Computed values

Formula  Space group  Case  Method  Remark  Result
ReMo3S6Se2  #25  neutral S-on-Se antisite (SSe), 24-atom supercell, elemental reference states  MACE-MPA-0 (machine-learned potential)  doubtful: it includes the strain energy of another functional's geometry  defect formation enthalpy ΔH<sub>f</sub> -0.69 eV
LuPtSn  P31m  neutral Pt-on-Sn antisite, 27-atom cell, from the pure elements  HSE06 hybrid DFT  doubtful: it includes the strain energy of another functional's geometry  defect formation enthalpy ΔH<sub>f</sub> 0.30 eV
Al5GaInP7  #160  neutral Al-on-P antisite (AlP) (site 5 of 7), 42-atom supercell, elemental reference states  DFT (PBEsol)  -  defect formation enthalpy ΔH<sub>f</sub> 3.98 eV
Sc<sub>6</sub>Cu<sub>5</sub>Zn(010)  Cmmm, orthorhombic  20.5 Å thick layer  HSE06 hybrid DFT  -  DOS near E<sub>F</sub> (about ±0.2 eV) 0.533 states/eV per atom
FrNaH<sub>2</sub>(100)  P4/nmm, tetragonal  9.0 Å thick layer  r2SCAN meta-GGA  -  EA 0.68 eV
Fe<sub>6</sub>IrGa  R-3m, rhombohedral  neutral Ir vacancy (VIr), supercell size: 32 atoms  DFT-LDA  -  DOS near E<sub>F</sub> (about ±0.4 eV) 0.945 states/eV per atom; degree of spin polarisation around E<sub>F</sub> -23.11 %; total spin moment per cell 58.86 μB; largest atomic spin magnetic moment 2.551 μB
Sc<sub>5</sub>SeS<sub>5</sub>  P-1, triclinic  -  r2SCAN meta-GGA  -  lattice parameter a 5.245 Å; unit-cell parameter b 6.400 Å; lattice parameter c 7.417 Å
Ti<sub>3</sub>W<sub>3</sub>Al<sub>2</sub>(10-10)  R32, rhombohedral  10.2 Å thick layer  optB88-vdW  -  electron work function 4.19 eV
ScHfCu  I4mm, tetragonal  neutral Cu vacancy (VCu), 27-atom supercell, elemental reference states  PET-OMat-S (machine-learned potential)  -  defect formation enthalpy ΔH<sub>f</sub> 1.13 eV
Sc<sub>2</sub>NbVO<sub>8</sub>  Amm2, orthorhombic  -  GAM  -  lowest photon energy hν with α ≥ 10 μm⁻¹ 3.564 eV; power reflection coefficient at 589 nm 15.77 %; optical constant n at 589 nm 2.318; optical constant k at λ = 589 nm 0.000; optical constant n at 193 nm 2.115; optical constant k at λ = 193 nm 1.332
Pt<sub>6</sub>CuNi<sub>3</sub>Al<sub>6</sub>  I4mm, tetragonal  -  vdW-DF-C09  -  DOS near E<sub>F</sub> (about ±0.4 eV) 0.458 states/eV per atom
Ti<sub>2</sub>Si(11-20)  P6<sub>3</sub>/mmc, hexagonal  8.8 Å thick layer  r2SCAN meta-GGA  -  surface energy σ 1.99 J/m²
WMoRu4Ir2  Amm2  -  r2SCAN meta-GGA  -  lattice parameter a 4.354 Å; unit-cell parameter b 5.465 Å; lattice parameter c 9.493 Å
CaPdRhGe2  I-4m2  -  r2SCAN meta-GGA  -  DOS near E<sub>F</sub> (about ±0.4 eV) 0.509 states/eV per atom
NbVB<sub>2</sub>  I4<sub>1</sub>md, tetragonal  -  HSE12s  doubtful: it includes the strain energy of another functional's geometry  VB–NbB mixing energy (I41/amd endmembers as reference) 54.05 meV per atom
SrS3  -  (100) film, about 13 Å thick, with Se for the outermost S  HSE06 hybrid DFT  -  calculated E<sub>g</sub> (direct) 2.322 eV
Co<sub>2</sub>Si<sub>3</sub>(0001)  P-3m1, trigonal  18.5 Å thick layer  r2SCAN meta-GGA  -  average nearest-neighbour interatomic distance 2.273 Å; distance between the top and bottom atomic planes of the slab 17.13 Å; smallest interatomic separation 2.216 Å
SrSn<sub>2</sub>Se<sub>3</sub>(10-10)  P-3m1, trigonal  7.4 Å thick layer  WC  -  EA 4.44 eV
AgCu<sub>3</sub>Al<sub>12</sub>  Fmmm, orthorhombic  Pd-on-Cu substitution (PdCu) (next to 4 Ag and 8 Al), substituted fraction x = 1/6  r2SCAN meta-GGA  -  substitution energy -1.34 eV
PtNi<sub>2</sub>Cu<sub>3</sub>(11-20)  P-6m2, hexagonal  5.2 Å thick layer  HISS  -  DOS near E<sub>F</sub> (about ±0.2 eV) 0.192 states/eV per atom; degree of spin polarisation around E<sub>F</sub> -2.52 %; largest atomic spin magnetic moment 1.015 μB
Mn<sub>2</sub>Ni<sub>9</sub>Sb  P4/mmm, tetragonal  neutral Sb on the Mn site (SbMn), 48-atom supercell, elemental reference states  DFT (PBEsol)  -  defect formation enthalpy ΔH<sub>f</sub> -0.31 eV
La<sub>5</sub>YAs<sub>6</sub>  C2/m, monoclinic  neutral As vacancy (VAs) (site 1 of 2), 36-atom supercell, elemental reference states  PET-MAD-S 1.6 (machine-learned potential)  -  defect formation enthalpy ΔH<sub>f</sub> 3.34 eV
K<sub>2</sub>BaThS<sub>4</sub>  P2/m, monoclinic  Br-on-S substitution (BrS) (next to 2 Ba, 3 K and 1 Th), substituted fraction x = 1/16  DFT (PBEsol)  doubtful: the moment doesn't fit the electron count, so bands are partly filled on this k-mesh  total spin moment per cell 0.658 μB; largest atomic spin magnetic moment 0.048 μB
W<sub>5</sub>S<sub>7</sub>Se<sub>3</sub>  Cm, monoclinic  freestanding sheet, 2-layer slab  HSE06+D3(BJ)  doubtful  ionization potential 5.42 eV
Na<sub>2</sub>TlInS<sub>4</sub>  P2/m, monoclinic  Zn-on-Tl substitution (ZnTl), substituted fraction x = 1/4  PET-OMat-S (machine-learned potential)  -  substitution energy -0.18 eV
Mn<sub>2</sub>GeSe<sub>4</sub>  I-42m, tetragonal  -  SevenNet-0 (machine-learned potential)  not the ground state  K<sub>0</sub> 26 GPa
lanthanum orthoantimonate(001)  C2/c, monoclinic  4.1 Å thick layer  DFT (PBEsol)  -  ionization potential 5.62 eV
MgZnS2  Pnma  (010) surface, 3.7 Å film  HISS  doubtful: the cells may differ in a second way, such as a distortion that only some of them made, so their differences needn't come from the stated change  calculated E<sub>g</sub> (direct) 4.818 eV
enargite (Cu<sub>3</sub>AsS<sub>4</sub>)  -  Mg-on-As substitution (MgAs), 25% Mg substitution  r2SCAN meta-GGA  -  lattice parameter a 7.380 Å; unit-cell parameter b 6.413 Å; lattice parameter c 6.169 Å; average distance from the impurity site to the 4 nearest atoms 2.406 Å; ΔV<sub>atom</sub>/V<sub>atom</sub> 0.863 %
FeIr<sub>3</sub>  Pm-3m, cubic  -  DFT (PBEsol)  -  DOS near E<sub>F</sub> (about ±0.4 eV) 1.119 states/eV per atom; largest atomic spin magnetic moment 0.000 μB
potassium metaniobate  R-3, rhombohedral  -  HSE06 hybrid DFT  -  calculated E<sub>gap</sub> 5.51 eV
Zr<sub>6</sub>MoRh(100)  I4/mmm, tetragonal  7.0 Å thick layer  HSE06 hybrid DFT  -  electron work function 3.94 eV